Mg2SnSiN4 (I-4) was studied in PBE+D3, where its hole mass (harmonic mean over directions) equals 1.058 m_e.